DFT results

crystal	symmetry	theory	result
KRbSe3	Cmc2_1	r2SCAN+rVV10	volume per atom 31.4 Å3/atom
Mn3RuN	Pmmm	r2SCAN meta-GGA	ρλ along the worst axis 35.6 ×10⁻¹⁶ Ω m²
Ag2CsIBr2	P2_1/m	r2SCAN+rVV10	average Bader volume of Cs 38.9 Å^3; average Bader volume of Ag 21.1 Å^3; average Bader volume of I 43.9 Å^3; average Bader volume of Br 37.6 Å^3
MnCd4SeS4	I-4	r2SCAN+rVV10 shifted to the HSE06 gap	long-wavelength refractive index 2.32; high-frequency relative permittivity 5.39; refractive index at 589 nm 2.52; optical anisotropy Δn in the long-wavelength limit 0.002; birefringence value (Δn) at λ = 589 nm 0.010; direct-transition absorption onset at α = 1 × 10⁴ cm⁻¹ 2.25 eV
Fe9ZrLa2	R-3m	r2SCAN meta-GGA	volume magnetization μ0M 1.23 T; spin polarization P at the Fermi energy -46 %
InCdRbBr6	P312	r2SCAN+rVV10	basal-plane hole effective mass 3.6 m₀
ReCsF6	R-3	r2SCAN meta-GGA	elastic stiffness constant C15 -0.5 GPa
NpHgCs2Cl6	Pmmn	r2SCAN+rVV10	average Bader volume of Cs 39.2 Å^3; average Bader volume of Hg 44.3 Å^3; average Bader volume of Np 18.0 Å^3; average Bader volume of Cl 33.3 Å^3
AgNaCsI3	P2_1/m	r2SCAN+rVV10	volume per atom 39.7 Å3/atom
La2NiPd3Ge4	P-4m2	r2SCAN meta-GGA	unsigned quadrupole coupling constant (QCC) of Ni 0.325 MHz; highest nuclear quadrupole resonance frequency of nickel 0.162 MHz
PbScO(AsO4)	C2/c	r2SCAN meta-GGA	formation energy from the elements -2.20 eV/atom
BaU2O7 (barium diuranate)	I4_1/amd	r2SCAN meta-GGA	bandgap (r2SCAN, SOC not included) 2.37 eV